Simulation summary

crystal, case, functional, remark, shortest interatomic distance from Ir [Å]
added Ir atom in a-LaAlO₃, "in the -1 charge state, mean over the most stable site of each cell", r²SCAN, this method missed its lab check; a learned potential made the glass, 2.03